{"compound": "ScMoB4", "space_group": "Immm", "method": "r2SCAN", "r2SCAN square-wire resistivity ρ (w = 8 nm, T = 300 K, any SOC correction included) [μΩ cm]": 23.1, "τ_Drude (300 K, r2SCAN, SOC-corrected where applicable) [fs]": 10.1, "ρ_ph(77 K) from Ziman's formula (r2SCAN, with any SOC correction) [μΩ cm]": 1.41, "r²SCAN intraband plasma frequency with spin-orbit coupling correction, if any [eV]": 5.63, "relative increase in electron-phonon resistivity with temperature at room temperature in r²SCAN (spin-orbit correction included, if any) [% per K]": 0.439, "resistivity anisotropy ρ_max/ρ_min (r2SCAN, with any spin-orbit correction)": 2.10}
{"compound": "orthorhombic Ti3GaN", "space_group": "Cmcm, #63", "method": "r2SCAN", "r2SCAN square-wire resistivity ρ (w = 8 nm, T = 300 K, any SOC correction included) [μΩ cm]": 20.6, "τ_Drude (300 K, r2SCAN, SOC-corrected where applicable) [fs]": 11.7, "ρ_ph(77 K) from Ziman's formula (r2SCAN, with any SOC correction) [μΩ cm]": 2.73, "r²SCAN intraband plasma frequency with spin-orbit coupling correction, if any [eV]": 3.73, "temperature coefficient of the phonon-limited resistivity at room temperature [% per K]": 0.410, "resistivity anisotropy ρ_max/ρ_min (r2SCAN, with any spin-orbit correction)": 6.72}
{"compound": "orthorhombic ZrNi2Zn3", "space_group": "Imm2, #44", "system": "spin-orbit: if heavy", "method": "r2SCAN", "r2SCAN square-wire resistivity ρ (w = 8 nm, T = 300 K, any SOC correction included) [μΩ cm]": 55.6}
{"compound": "orthorhombic Sc3Se4", "space_group": "Cmmm, #65", "method": "r2SCAN", "r2SCAN square-wire resistivity ρ (w = 8 nm, T = 300 K, any SOC correction included) [μΩ cm]": 48.1, "Drude scattering time τ at room temperature [fs]": 14.8, "ρ_ph(77 K) from Ziman's formula (r2SCAN, with any SOC correction) [μΩ cm]": 3.59, "intraband plasma energy at the r2SCAN level [eV]": 3.40, "relative increase in electron-phonon resistivity with temperature at room temperature in r²SCAN (spin-orbit correction included, if any) [% per K]": 0.373, "resistivity anisotropy ρ_max/ρ_min (r2SCAN, with any spin-orbit correction)": 1.12}
{"compound": "cubic Sc3AlN", "space_group": "Pm-3m, #221", "method": "r2SCAN", "r2SCAN square-wire resistivity ρ (w = 8 nm, T = 300 K, any SOC correction included) [μΩ cm]": 55.0, "τ_Drude (300 K, r2SCAN, SOC-corrected where applicable) [fs]": 22.6, "phonon-limited electrical resistivity at 77 K from the Ziman formula [μΩ cm]": 1.73, "r²SCAN intraband plasma frequency with spin-orbit coupling correction, if any [eV]": 3.10, "relative increase in electron-phonon resistivity with temperature at room temperature in r²SCAN (spin-orbit correction included, if any) [% per K]": 0.418, "resistivity anisotropy ρ_max/ρ_min (r2SCAN, with any spin-orbit correction)": 1.00}
{"compound": "ScNi2Al", "space_group": "Fm-3m", "method": "r2SCAN", "r2SCAN square-wire resistivity ρ (w = 8 nm, T = 300 K, any SOC correction included) [μΩ cm]": 18.0, "τ_Drude (300 K, r2SCAN, SOC-corrected where applicable) [fs]": 12.5, "ρ_ph(77 K) from Ziman's formula (r2SCAN, with any SOC correction) [μΩ cm]": 2.29, "r²SCAN intraband plasma frequency with spin-orbit coupling correction, if any [eV]": 5.41, "relative increase in electron-phonon resistivity with temperature at room temperature in r²SCAN (spin-orbit correction included, if any) [% per K]": 0.358, "resistivity anisotropy ρ_max/ρ_min (r2SCAN, with any spin-orbit correction)": 1.00}
{"compound": "V5GeSi2", "space_group": "I4/mcm", "method": "r2SCAN", "r2SCAN square-wire resistivity ρ (w = 8 nm, T = 300 K, any SOC correction included) [μΩ cm]": 60.0, "Drude scattering time τ at room temperature [fs]": 11.9, "ρ_ph(77 K) from Ziman's formula (r2SCAN, with any SOC correction) [μΩ cm]": 4.11, "intraband plasma energy at the r2SCAN level [eV]": 3.07, "relative increase in electron-phonon resistivity with temperature at room temperature in r²SCAN (spin-orbit correction included, if any) [% per K]": 0.399, "resistivity anisotropy ρ_max/ρ_min (r2SCAN, with any spin-orbit correction)": 1.06}
{"compound": "cubic TiNbTc2", "space_group": "Fm-3m, #225", "method": "r2SCAN", "r2SCAN square-wire resistivity ρ (w = 8 nm, T = 300 K, any SOC correction included) [μΩ cm]": 19.8, "τ_Drude (300 K, r2SCAN, SOC-corrected where applicable) [fs]": 11.2, "ρ_ph(77 K) from Ziman's formula (r2SCAN, with any SOC correction) [μΩ cm]": 1.04, "r²SCAN intraband plasma frequency with spin-orbit coupling correction, if any [eV]": 6.59, "temperature coefficient of the phonon-limited resistivity at room temperature [% per K]": 0.385, "resistivity anisotropy ρ_max/ρ_min (r2SCAN, with any spin-orbit correction)": 1.00}
{"compound": "hexagonal Ti5Si3", "method": "r2SCAN", "r2SCAN square-wire resistivity ρ (w = 8 nm, T = 300 K, any SOC correction included) [μΩ cm]": 38.8, "τ_Drude (300 K, r2SCAN, SOC-corrected where applicable) [fs]": 16.1, "ρ_ph(77 K) from Ziman's formula (r2SCAN, with any SOC correction) [μΩ cm]": 4.95, "r²SCAN intraband plasma frequency with spin-orbit coupling correction, if any [eV]": 2.56, "temperature coefficient of the phonon-limited resistivity at room temperature [% per K]": 0.392, "resistivity anisotropy ρ_max/ρ_min (r2SCAN, with any spin-orbit correction)": 2.04}
{"compound": "Sc3Mg2Pd3", "space_group": "P63/mcm", "method": "r2SCAN", "r2SCAN square-wire resistivity ρ (w = 8 nm, T = 300 K, any SOC correction included) [μΩ cm]": 75.3, "τ_Drude (300 K, r2SCAN, SOC-corrected where applicable) [fs]": 7.8, "ρ_ph(77 K) from Ziman's formula (r2SCAN, with any SOC correction) [μΩ cm]": 13.12, "r²SCAN intraband plasma frequency with spin-orbit coupling correction, if any [eV]": 2.95, "temperature coefficient of the phonon-limited resistivity at room temperature [% per K]": 0.354, "resistivity anisotropy ρ_max/ρ_min (r2SCAN, with any spin-orbit correction)": 1.31}
{"compound": "orthorhombic Zr3SiO", "space_group": "Cmcm, #63", "method": "r2SCAN", "r2SCAN square-wire resistivity ρ (w = 8 nm, T = 300 K, any SOC correction included) [μΩ cm]": 40.3, "τ_Drude (300 K, r2SCAN, SOC-corrected where applicable) [fs]": 15.8, "ρ_ph(77 K) from Ziman's formula (r2SCAN, with any SOC correction) [μΩ cm]": 3.57, "r²SCAN intraband plasma frequency with spin-orbit coupling correction, if any [eV]": 3.02, "relative increase in electron-phonon resistivity with temperature at room temperature in r²SCAN (spin-orbit correction included, if any) [% per K]": 0.400, "resistivity anisotropy ρ_max/ρ_min (r2SCAN, with any spin-orbit correction)": 3.61}
{"compound": "Sc4GeS3", "space_group": "I4/mmm", "method": "r2SCAN", "r2SCAN square-wire resistivity ρ (w = 8 nm, T = 300 K, any SOC correction included) [μΩ cm]": 35.4, "Drude scattering time τ at room temperature [fs]": 10.6, "ρ_ph(77 K) from Ziman's formula (r2SCAN, with any SOC correction) [μΩ cm]": 2.43, "intraband plasma energy at the r2SCAN level [eV]": 4.59, "relative increase in electron-phonon resistivity with temperature at room temperature in r²SCAN (spin-orbit correction included, if any) [% per K]": 0.383, "resistivity anisotropy ρ_max/ρ_min (r2SCAN, with any spin-orbit correction)": 1.03}
{"compound": "Zr4CuO2", "space_group": "Cmcm", "method": "r2SCAN", "r2SCAN square-wire resistivity ρ (w = 8 nm, T = 300 K, any SOC correction included) [μΩ cm]": 50.2, "τ_Drude (300 K, r2SCAN, SOC-corrected where applicable) [fs]": 8.0, "ρ_ph(77 K) from Ziman's formula (r2SCAN, with any SOC correction) [μΩ cm]": 7.57, "r²SCAN intraband plasma frequency with spin-orbit coupling correction, if any [eV]": 3.34, "temperature coefficient of the phonon-limited resistivity at room temperature [% per K]": 0.379, "resistivity anisotropy ρ_max/ρ_min (r2SCAN, with any spin-orbit correction)": 1.98}
{"compound": "orthorhombic ZrGe2", "space_group": "Cmcm, #63", "method": "r2SCAN", "r2SCAN square-wire resistivity ρ (w = 8 nm, T = 300 K, any SOC correction included) [μΩ cm]": 41.1, "τ_Drude (300 K, r2SCAN, SOC-corrected where applicable) [fs]": 14.3, "ρ_ph(77 K) from Ziman's formula (r2SCAN, with any SOC correction) [μΩ cm]": 3.52, "r²SCAN intraband plasma frequency with spin-orbit coupling correction, if any [eV]": 3.57, "relative increase in electron-phonon resistivity with temperature at room temperature in r²SCAN (spin-orbit correction included, if any) [% per K]": 0.371, "resistivity anisotropy ρ_max/ρ_min": 3.80}
{"compound": "tetragonal Nd4ZnSe3", "space_group": "I4/mmm, #139", "method": "r2SCAN", "r2SCAN square-wire resistivity ρ (w = 8 nm, T = 300 K, any SOC correction included) [μΩ cm]": 61.0, "τ_Drude (300 K, r2SCAN, SOC-corrected where applicable) [fs]": 17.0, "ρ_ph(77 K) from Ziman's formula (r2SCAN, with any SOC correction) [μΩ cm]": 8.93, "r²SCAN intraband plasma frequency with spin-orbit coupling correction, if any [eV]": 2.41, "temperature coefficient of the phonon-limited resistivity at room temperature [% per K]": 0.352, "resistivity anisotropy ρ_max/ρ_min (r2SCAN, with any spin-orbit correction)": 1.26}
{"compound": "antiperovskite La3InO", "space_group": "Pm-3m, #221", "system": "spin-orbit: if heavy", "method": "r2SCAN", "r2SCAN square-wire resistivity ρ (w = 8 nm, T = 300 K, any SOC correction included) [μΩ cm]": 40.0}
{"compound": "orthorhombic Tm5Al2O2", "space_group": "Imma, #74", "method": "r2SCAN", "r2SCAN square-wire resistivity ρ (w = 8 nm, T = 300 K, any SOC correction included) [μΩ cm]": 90.3, "τ_Drude (300 K, r2SCAN, SOC-corrected where applicable) [fs]": 9.9, "ρ_ph(77 K) from Ziman's formula (r2SCAN, with any SOC correction) [μΩ cm]": 19.71, "r²SCAN intraband plasma frequency with spin-orbit coupling correction, if any [eV]": 2.22, "temperature coefficient of the phonon-limited resistivity at room temperature [% per K]": 0.358, "resistivity anisotropy ρ_max/ρ_min (r2SCAN, with any spin-orbit correction)": 2.32}
{"compound": "rhombohedral Ti2Mo2C3", "space_group": "R-3m, #166", "system": "spin-orbit: if heavy", "method": "r2SCAN", "r2SCAN square-wire resistivity ρ (w = 8 nm, T = 300 K, any SOC correction included) [μΩ cm]": 35.8}
{"compound": "AlB2-type TbB2", "method": "r2SCAN", "r2SCAN square-wire resistivity ρ (w = 8 nm, T = 300 K, any SOC correction included) [μΩ cm]": 28.5, "τ_Drude (300 K, r2SCAN, SOC-corrected where applicable) [fs]": 10.4, "ρ_ph(77 K) from Ziman's formula (r2SCAN, with any SOC correction) [μΩ cm]": 1.72, "r²SCAN intraband plasma frequency with spin-orbit coupling correction, if any [eV]": 5.32, "relative increase in electron-phonon resistivity with temperature at room temperature in r²SCAN (spin-orbit correction included, if any) [% per K]": 0.456, "resistivity anisotropy ρ_max/ρ_min": 1.16}
{"compound": "tetragonal Na5Ca2", "space_group": "I4/mmm, #139", "method": "r2SCAN", "r2SCAN square-wire resistivity ρ (w = 8 nm, T = 300 K, any SOC correction included) [μΩ cm]": 22.9, "τ_Drude (300 K, r2SCAN, SOC-corrected where applicable) [fs]": 38.9, "ρ_ph(77 K) from Ziman's formula (r2SCAN, with any SOC correction) [μΩ cm]": 1.04, "r²SCAN intraband plasma frequency with spin-orbit coupling correction, if any [eV]": 4.86, "relative increase in electron-phonon resistivity with temperature at room temperature in r²SCAN (spin-orbit correction included, if any) [% per K]": 0.348, "resistivity anisotropy ρ_max/ρ_min": 1.02}
{"compound": "monoclinic Ti5O2", "space_group": "C2/c, #15", "method": "r2SCAN", "r2SCAN square-wire resistivity ρ (w = 8 nm, T = 300 K, any SOC correction included) [μΩ cm]": 111.0, "τ_Drude (300 K, r2SCAN, SOC-corrected where applicable) [fs]": 16.6, "ρ_ph(77 K) from Ziman's formula (r2SCAN, with any SOC correction) [μΩ cm]": 8.64, "r²SCAN intraband plasma frequency with spin-orbit coupling correction, if any [eV]": 1.82, "relative increase in electron-phonon resistivity with temperature at room temperature in r²SCAN (spin-orbit correction included, if any) [% per K]": 0.403, "resistivity anisotropy ρ_max/ρ_min": 1.69}
{"compound": "B2 RuSi", "method": "r2SCAN", "r2SCAN square-wire resistivity ρ (w = 8 nm, T = 300 K, any SOC correction included) [μΩ cm]": 24.8, "Drude scattering time τ at room temperature [fs]": 32.6, "ρ_ph(77 K) from Ziman's formula (r2SCAN, with any SOC correction) [μΩ cm]": 0.63, "intraband plasma energy at the r2SCAN level [eV]": 5.74, "relative increase in electron-phonon resistivity with temperature at room temperature in r²SCAN (spin-orbit correction included, if any) [% per K]": 0.381, "resistivity anisotropy ρ_max/ρ_min (r2SCAN, with any spin-orbit correction)": 1.00}
{"compound": "hexagonal ordered Sc1.5Al0.5N", "space_group": "P6_3/mmc, #194", "method": "r2SCAN", "r2SCAN square-wire resistivity ρ (w = 8 nm, T = 300 K, any SOC correction included) [μΩ cm]": 31.5, "τ_Drude (300 K, r2SCAN, SOC-corrected where applicable) [fs]": 10.5, "phonon-limited electrical resistivity at 77 K from the Ziman formula [μΩ cm]": 4.61, "r²SCAN intraband plasma frequency with spin-orbit coupling correction, if any [eV]": 3.94, "relative increase in electron-phonon resistivity with temperature at room temperature in r²SCAN (spin-orbit correction included, if any) [% per K]": 0.381, "resistivity anisotropy ρ_max/ρ_min (r2SCAN, with any spin-orbit correction)": 11.02}
{"compound": "cubic Nb3Al2C", "space_group": "P4_132, #213", "method": "r2SCAN", "r2SCAN square-wire resistivity ρ (w = 8 nm, T = 300 K, any SOC correction included) [μΩ cm]": 121.9, "Drude scattering time τ at room temperature [fs]": 15.6, "ρ_ph(77 K) from Ziman's formula (r2SCAN, with any SOC correction) [μΩ cm]": 7.54, "intraband plasma energy at the r2SCAN level [eV]": 2.09, "relative increase in electron-phonon resistivity with temperature at room temperature in r²SCAN (spin-orbit correction included, if any) [% per K]": 0.399, "resistivity anisotropy ρ_max/ρ_min (r2SCAN, with any spin-orbit correction)": 1.00}
{"compound": "trigonal Zr2N", "space_group": "P-31m, #162", "system": "spin-orbit: if heavy", "method": "r2SCAN", "r2SCAN square-wire resistivity ρ (w = 8 nm, T = 300 K, any SOC correction included) [μΩ cm]": 106.6}
{"compound": "hexagonal GaZr3N2", "space_group": "P6_3/mmc, #194", "method": "r2SCAN", "r2SCAN square-wire resistivity ρ (w = 8 nm, T = 300 K, any SOC correction included) [μΩ cm]": 86.5, "τ_Drude (300 K, r2SCAN, SOC-corrected where applicable) [fs]": 7.8, "phonon-limited electrical resistivity at 77 K from the Ziman formula [μΩ cm]": 7.63, "r²SCAN intraband plasma frequency with spin-orbit coupling correction, if any [eV]": 3.04, "relative increase in electron-phonon resistivity with temperature at room temperature in r²SCAN (spin-orbit correction included, if any) [% per K]": 0.408, "resistivity anisotropy ρ_max/ρ_min (r2SCAN, with any spin-orbit correction)": 1.01}
{"compound": "orthorhombic ordered Zr0.25Ti0.75N", "space_group": "Cmmm, #65", "method": "r2SCAN", "r2SCAN square-wire resistivity ρ (w = 8 nm, T = 300 K, any SOC correction included) [μΩ cm]": 25.3, "τ_Drude (300 K, r2SCAN, SOC-corrected where applicable) [fs]": 4.5, "ρ_ph(77 K) from Ziman's formula (r2SCAN, with any SOC correction) [μΩ cm]": 1.90, "r²SCAN intraband plasma frequency with spin-orbit coupling correction, if any [eV]": 7.23, "relative increase in electron-phonon resistivity with temperature at room temperature in r²SCAN (spin-orbit correction included, if any) [% per K]": 0.420, "resistivity anisotropy ρ_max/ρ_min": 1.07}
{"compound": "Sc5S7", "space_group": "C2/m", "method": "r2SCAN", "r2SCAN square-wire resistivity ρ (w = 8 nm, T = 300 K, any SOC correction included) [μΩ cm]": 57.6, "τ_Drude (300 K, r2SCAN, SOC-corrected where applicable) [fs]": 14.2, "ρ_ph(77 K) from Ziman's formula (r2SCAN, with any SOC correction) [μΩ cm]": 8.25, "r²SCAN intraband plasma frequency with spin-orbit coupling correction, if any [eV]": 2.05, "temperature coefficient of the phonon-limited resistivity at room temperature [% per K]": 0.395, "resistivity anisotropy ρ_max/ρ_min (r2SCAN, with any spin-orbit correction)": 10.34}
{"compound": "orthorhombic DyAlGe", "space_group": "Cmcm, #63", "method": "r2SCAN", "r2SCAN square-wire resistivity ρ (w = 8 nm, T = 300 K, any SOC correction included) [μΩ cm]": 30.9, "Drude scattering time τ at room temperature [fs]": 14.7, "ρ_ph(77 K) from Ziman's formula (r2SCAN, with any SOC correction) [μΩ cm]": 2.82, "intraband plasma energy at the r2SCAN level [eV]": 4.21, "relative increase in electron-phonon resistivity with temperature at room temperature in r²SCAN (spin-orbit correction included, if any) [% per K]": 0.366, "resistivity anisotropy ρ_max/ρ_min (r2SCAN, with any spin-orbit correction)": 1.95}
{"compound": "cubic ZrCu2Zn", "space_group": "Fm-3m, #225", "method": "r2SCAN", "r2SCAN square-wire resistivity ρ (w = 8 nm, T = 300 K, any SOC correction included) [μΩ cm]": 34.6, "τ_Drude (300 K, r2SCAN, SOC-corrected where applicable) [fs]": 11.9, "phonon-limited electrical resistivity at 77 K from the Ziman formula [μΩ cm]": 3.94, "r²SCAN intraband plasma frequency with spin-orbit coupling correction, if any [eV]": 4.46, "relative increase in electron-phonon resistivity with temperature at room temperature in r²SCAN (spin-orbit correction included, if any) [% per K]": 0.351, "resistivity anisotropy ρ_max/ρ_min (r2SCAN, with any spin-orbit correction)": 1.00}
{"compound": "hexagonal LaRh6Ge4", "space_group": "P-6m2, #187", "method": "r2SCAN", "r2SCAN square-wire resistivity ρ (w = 8 nm, T = 300 K, any SOC correction included) [μΩ cm]": 44.3, "τ_Drude (300 K, r2SCAN, SOC-corrected where applicable) [fs]": 17.9, "ρ_ph(77 K) from Ziman's formula (r2SCAN, with any SOC correction) [μΩ cm]": 4.22, "r²SCAN intraband plasma frequency with spin-orbit coupling correction, if any [eV]": 3.14, "relative increase in electron-phonon resistivity with temperature at room temperature in r²SCAN (spin-orbit correction included, if any) [% per K]": 0.363, "resistivity anisotropy ρ_max/ρ_min (r2SCAN, with any spin-orbit correction)": 1.35}
{"compound": "orthorhombic Tm2CdIn5", "space_group": "Pbam, #55", "method": "r2SCAN", "r2SCAN square-wire resistivity ρ (w = 8 nm, T = 300 K, any SOC correction included) [μΩ cm]": 32.0, "τ_Drude (300 K, r2SCAN, SOC-corrected where applicable) [fs]": 12.4, "ρ_ph(77 K) from Ziman's formula (r2SCAN, with any SOC correction) [μΩ cm]": 2.97, "r²SCAN intraband plasma frequency with spin-orbit coupling correction, if any [eV]": 5.21, "relative increase in electron-phonon resistivity with temperature at room temperature in r²SCAN (spin-orbit correction included, if any) [% per K]": 0.345, "resistivity anisotropy ρ_max/ρ_min (r2SCAN, with any spin-orbit correction)": 1.16}